First-principles data

Formula  Space group  Case  Theory  Remark  Result  observed
cubic ordered CaTe0.75Se0.25  Pm-3m, #221  -  RPBE  -  computed largest gap near E_F 1.629 eV; computed energy of the lowest unoccupied state relative to the highest occupied state 1.629 eV  -
cubic Ti1 V2 W1 (110)  Fm-3m, #225  8.7 Å film  PBEsol  -  mean nearest-neighbour distance 2.545 angstrom; distance between the top and bottom atomic planes of the slab 6.587 angstrom; shortest nearest-neighbor distance 2.494 angstrom  -
trigonal Cd2 Hg1 S3  P3m1, #156  neutral V_S center (next to 4 Cd), under -1% of biaxial strain in the (0001) plane ({111} on the underlying cubic axes), 24-atom cell  PBE  -  average outward relaxation of the first-neighbor shell around the defect -0.290 angstrom; max. displacement of host atoms 0.696 angstrom  -
trigonal Al2 Ge2 Y1  P-3m1, #164  -  LDA  -  electronic DOS in a window of about ±0.4 eV centered on the Fermi energy 0.289 states/eV per atom  -
rhombohedral ordered In0.5Ga0.5P0.5As0.5  R3m, #160  -  HSE06@PBE  -  computed smallest direct gap 0.738 eV  -
delta-GaSe  -  sheet, 3 layers  PBEsol+D3(BJ)  -  m_h* (harmonic average over directions) 2.545 m_e  -
orthorhombic Pb3 Se2 Sn2 Te3 (010)  Imm2, #44  12.5 Å film  LDA  -  VBM depth below vacuum 4.32 eV  -
CdI2-type MgI2  -  -  PBE+D3  -  computed largest gap near E_F 3.585 eV; computed energy of the lowest unoccupied state relative to the highest occupied state 3.585 eV  -
monoclinic Ge1 N4 Si2  P21/m, #11  neutral V_N center (site 3 of 4), 28-atom cell, from the pure elements  PBE  -  formation energy 4.32 eV  -
monoclinic Ge1 O3 Pb1 (001)  C2/m, #12  6.7 Å film  LDA  doubtful: it includes the strain energy of another functional's geometry  γ_surf 0.45 J/m^2  -
monoclinic Al1 Cr1 Mn1 Sb1 (001)  P21, #4  9.9 Å film  r2SCAN+rVV10  doubtful: it includes the strain energy of another functional's geometry  γ_surf 0.77 J/m^2  -
HfSnS4  P3m1  In substituting for Hf, 1 in 4  PET-MAD-S 1.6+D3(BJ) (machine-learned potential)  -  substitution energy E_sub 4.62 eV  -
SnSSe  Cm  sheet, 2 layers  PBE+D3(BJ)  doubtful  average electron effective mass 0.35 m_e  -
monoclinic Mo1 S2 Ta1 Te2  Cm, #8  sheet, 1 layer  LDA  -  electronic DOS in a window of about ±0.2 eV centered on the Fermi energy 0.621 states/eV per atom  -
orthorhombic Fe1 H1 Se2 (010)  Pnnm, #58  8.9 Å film  PBE  -  WF 4.78 eV  -
GaAl3N4  P3m1  (11-20) surface, 7.8 Å film  PBE+D4  -  E_vac − E_CBM 3.22 eV  -
hexagonal Cu1 Li1 S1 (11-20)  P63/mmc, #194  3.9 Å film  PBE  -  VBM depth below vacuum 4.16 eV  -
Heusler Ni2MnSn (110)  -  4.2 Å film  PBEsol  -  electronic DOS in a window of about ±0.2 eV centered on the Fermi energy 0.784 states/eV per atom; degree of spin polarisation around E_F -18.80 %; max. atomic spin moment m_s 3.691 Bohr magnetons  -
InS  P63/mmc  sheet, 3 layers  PET-MAD-S 1.6+D3(BJ) (machine-learned potential)  -  cleavage energy 0.32 J/m^2  -
fergusonite YNbO4  C2/c, #15  -  r²SCAN  -  ΔH_f -3.47 eV/atom  -
monoclinic Ag1 F2  P21/c, #14  sheet, 2 layers  PBE+D3(BJ)  -  cleavage energy 0.57 J/m^2  -
rhombohedral Cu1 Ga1 S2  R-3m, #166  neutral O_i center, 28-atom cell, from the pure elements  PBEsol  -  formation energy -0.95 eV  -
hcp Au  P63/mmc  (0001) surface, 17.1 Å film  PBE  doubtful  γ_surf 0.63 J/m^2  Au (Fm-3m): mean surface energy = 1.41 J/m² (at melting point, in vacuum, zero creep)
MgCd2ZnS2O2  Amm2  N substituting for S (next to 2 Zn), 1 in 8  LDA  doubtful: the moment doesn't fit the electron count, so bands are partly filled on this k-mesh  computed largest gap near E_F 0.833 eV; computed energy of the lowest unoccupied state relative to the highest occupied state 0.000 eV  -
Li9Al4  P-1  -  PBEsol  -  cell length a 4.437 angstrom; b lattice parameter 5.341 angstrom; c lattice constant 9.538 angstrom; calculated density 1.334 g/cm3; mean nearest-neighbour distance 2.683 angstrom; shortest nearest-neighbor distance 2.675 angstrom  -
cubic Pt1 Si1 Sr1  P213, #198  K_Sr center, 1 in 8  PET-OMat-S (machine-learned potential)  -  substitution energy E_sub 1.46 eV  -
As1 In1  -  (110) film, about 11 Å thick, with Sb for the outermost As  SCAN  -  E_vac − E_CBM 4.03 eV  -
WZ AlAs (10-10)  -  10.4 Å film  LDA  -  VBM depth below vacuum 5.53 eV  AlAs (F-43m): ionisation energy = 6 eV
hexagonal Ba1 S1  P63/mmc, #194  -  PBEsol  -  ΔH_f -2.05 eV/atom  Ba1 S1 (NaCl type, Fm-3m): formation enthalpy = -443.5 kJ/mol (298 K)
hexagonal Na1 P1 Sn1 (11-20)  P63mc, #186  9.8 Å film  PBE0@PBE  -  computed smallest direct gap 1.318 eV  -
rhombohedral Al2 O6 Sc1 Y1  R32, #155  -  MACE-MPA-0 (machine-learned potential)  -  ΔH_f -3.36 eV/atom  -
rhombohedral Bi1 Ga1 In1 Sb1 (11-20)  R3m, #160  9.1 Å film  LDA  -  computed energy gap 0.47 eV  -